Computed values

| formula | case | theory | remark | optical mass for E ∥ c in the rigid-band model of the undoped crystal at matched hole density [m_e] | rigid-band basal-plane (⊥ c) hole optical mass of the dopant-free host at the same carrier concentration [m_e] |
|---|---|---|---|---|---|
| 2H-WS₂ (space group P63/mmc) with Ta replacing 3.12% of the W atoms (5.7×10²⁰ cm⁻³) | layered bulk crystal, periodic neutral dopants, pristine r2SCAN+rVV10 cell, no SOC | LAK on r2SCAN+rVV10 geometries | the same calculation in HSE06 missed its lab check | 0.882 | 0.690 |